Simulation summary

r²SCAN predicts that a (001) slab of AgInMo2O8 in C2/c (remark: may be polar) has a surface energy of 0.76 J/m².